monoclinic Er2MoO6 (C2/c) by HSE06 (remark: 4f levels left out) => calculated minimum direct energy gap 3.31 eV
monoclinic Pb2YNpO6 (P2_1/c) by r2SCAN+U => calculated minimum direct energy gap 2.03 eV, calculated band gap with SOC 1.79 eV
triclinic C9H7BN10 (P-1) by HSE06 => calculated minimum direct energy gap 3.56 eV, calculated band gap with SOC 3.51 eV
monoclinic NiIn2PuO8 (C2/m) by r2SCAN+U => calculated minimum direct energy gap 0.49 eV, calculated band gap with SOC 0.45 eV
monoclinic AgCd2InS4 (Cm) by HSE06 => calculated minimum direct energy gap 1.26 eV, calculated band gap with SOC 1.25 eV
orthorhombic Ba2SrCrN4 (Pmmn) by HSE06 => calculated minimum direct energy gap 2.06 eV, calculated band gap with SOC 1.96 eV
monoclinic Cs2(O2)Br (C2/m) by HSE06 => calculated minimum direct energy gap 2.74 eV
CeIrH4 (C2/c) by r2SCAN => calculated minimum direct energy gap 0.31 eV, calculated band gap with SOC 0.23 eV